Calculations on Na6Ga2As3P (Cm, monoclinic) (constrained to the Na6Al2As3P lattice) with DSH yield a theoretical lowest direct bandgap of 1.822 eV.
Calculations on GaAl3P2Bi2 (R3m, rhombohedral) with N12 yield a C44 of 26.75 GPa, a ν (Hill average) of 0.280, an aggregate compressional wave velocity V_P of 4.290 km s⁻¹, a polycrystalline shear wave velocity of 2.371 km s⁻¹ and a Debye temperature from elastic constants of 267.9 K.
With DFT-HSE06, we obtain for CsNa2Sb (R-3m, rhombohedral) a theoretical E_gap of 0.85 eV.
Calculations on Na2LiTaO4 (Cm, monoclinic) with DFT-r2SCAN yield a static k value of 58.0.
With DFT (LDA), we obtain for SrRhAs (P6_3/mmc, hexagonal) an electronic DOS in a window of about ±0.2 eV centered on the Fermi energy of 0.900 states/eV per atom.
With DFT-HSE06, we obtain for MgSc3O (Pm-3m, cubic) ([110]–[001] shear strain: +3%) a theoretical E_gap of 0.00 eV.
With DFT-PBEsol, we obtain for AgInSe2 (AISe) (R-3m, rhombohedral) (uniaxial [1-100] strain of -1.5%) an electronic DOS in a window of about ±0.2 eV centered on the Fermi energy of 0.375 states/eV per atom, a mean Fermi velocity ⟨v_F⟩ of 4.670 10⁵ m/s, a strain energy E_s of 1.046 meV per atom and an applied uniaxial stress (σ > 0 for tension) of -1.055 GPa.
Calculations on La6LuScO2 (Fm-3m, cubic) (+0.5% (001) biaxial strain) with DFT-HSE06 yield an electronic DOS in a window of about ±0.2 eV centered on the Fermi energy of 0.678 states/eV per atom, a strain energy E_s of 0.415 meV per atom and an average in-plane normal stress (+ tensile, − compressive) of 0.460 GPa.
Calculations on RbNaTl2BrCl3 (Pm, monoclinic) with EV93 yield a m_e* of 0.90 mₑ.
With PET-MAD-S 1.6 (machine-learned potential), we obtain for Cs3RbNa4Se2Te2 (I4mm, tetragonal) a polycrystalline shear wave velocity of 1.588 km s⁻¹ and a Debye temperature from elastic constants of 159.4 K.
Calculations on In3Al2P2As3 (R3m, rhombohedral) with r²SCAN+D3(BJ)-ATM+SOC yield a theoretical lowest direct bandgap of 1.063 eV.
Calculations on Au5Pt3 (P4/mmm, tetragonal) with DFT-PBEsol yield a C33 of 242.0 GPa, a C44 of 54.35 GPa, a ν (Hill average) of 0.414, an aggregate compressional wave velocity V_P of 3.634 km s⁻¹, a polycrystalline shear wave velocity of 1.395 km s⁻¹ and a Debye temperature from elastic constants of 186.1 K.
Calculations on In2PAs (R3m) with PET-OMat-S (machine-learned potential) yield a lowest zone-centre optic mode frequency (negative when imaginary) of 37.87 cm⁻¹.
With PET-OMat-S (machine-learned potential), we obtain for W3V (Fm-3m, cubic) a cell volume per atom of 15.5 Å³ per atom.
Calculations on NbAsS (Immm, orthorhombic) with DFT-PBEsol (remark: without LO-TO splitting) yield a highest-frequency Γ mode without LO–TO splitting of 320 cm⁻¹.
With DFT-r2SCAN, we obtain for HfPd2Cu (I4/mmm, tetragonal) a cell volume per atom of 15.3 Å³ per atom.
Calculations on HfS3 (hafnium trisulphide) (P2_1/m, monoclinic) (uniaxial [010] strain of +1.5%) with rVV10 yield a cell volume per atom of 21.2 Å³ per atom.
Calculations on Sc2In2AlN5 (R3m) with DFT (LDA) (remark: doubtful: it includes the strain energy of another functional's geometry) yield a formation energy per atom of -1.19 eV per atom.
Calculations on FrLuO2 (P63/mmc) with DFT-r2SCAN yield a theoretical density of 9.674 g/cm^3, an average nearest-neighbor distance of 2.505 Å, an a of 3.509 Å, a c of 13.84 Å and a mean bond length between the O site and its 3 nearest neighbours of 2.299 Å.
With DFT-PBEsol, we obtain for Rb2HgSe (Fm-3m, cubic) a C44 of 13.35 GPa, a ν (Hill average) of 0.265, an aggregate compressional wave velocity V_P of 2.379 km s⁻¹, a polycrystalline shear wave velocity of 1.346 km s⁻¹ and a Debye temperature from elastic constants of 138.0 K.
With DFT-PBEsol, we obtain for LaSeCl (Pnma, orthorhombic) a cell volume per atom of 24.3 Å³ per atom.
With DFT-r2SCAN, we obtain for CsMgCuSe2 (Cmme, orthorhombic) a cell volume per atom of 29.0 Å³ per atom.
Calculations on BeCdHgZnS4 (Pm) with DFT-HSE06 yield a bulk elastic modulus of 70 GPa.
Calculations on Hf2S2SeTe (P3m1) with DFT-HSE06 yield a theoretical E_gap of 0.00 eV.